Computed values

With DFT (r2SCAN), we obtain for MgCu2-type Al2La a net spin moment of 0.0 μB/atom.
Calculations on the (101) surface of ZrSnS3 (space group Pnma) with r2SCAN+rVV10 yield a surface energy γ of 0.3 J/m².